DFT results

We ran HISS on an O vacancy with added N near the interface of amorphous SiO2 on amorphous InGaZnO4 (model 2) (1.7 Å into the amorphous SiO2 from interface 1) (remark: one site in one model; not checked against measurements) and found that its Eb(N) at constant q = 0 (vs. free N atom, Eb > 0 means bound) is 5.70 eV and its E_bind of N (isolated-atom reference, positive = stable against loss of the atom), EF at the amorphous InGaZnO4 CBM is 6.09 eV.
When V_O–N complex near the a-HfO2/a-InGa3Zn2O8 interface (2.0 Å deep in a-HfO2, measured from interface 1) is calculated with HSE06 (remark: one site in one model; not checked against measurements), the Eb(N) at constant q = 0 (vs. free N atom, Eb > 0 means bound) is 5.17 eV.
We ran r²SCAN on V_O–N complex near the a-Al2O3/a-InGaZn4O7 interface (5.2 Å deep in a-Al2O3, measured from interface 1) (remark: one site in one model; a nearby site is lower; a lower state of another sort isn't counted; includes a wider rearrangement of the stack; a lower structure may be missing; not checked against measurements) and found that its nitrogen binding energy (positive when bound, relative to the free atom) for EF at the top of the valence band of amorphous InGaZn4O7 is 1.71 eV, its dissociation energy for release of a free N atom, EF at midgap of a-InGaZn4O7 is 2.37 eV and its E_bind of N (isolated-atom reference, positive = stable against loss of the atom), EF at the amorphous InGaZn4O7 CBM is 3.36 eV.